NpNi2Tl2S4 (C2/m, monoclinic) | DFT-r2SCAN | E_above_hull 34 meV atom⁻¹ | cohesive energy per atom 4.21 eV per atom | density 7.38 g/cc | E_form (SOC) -0.874 eV per atom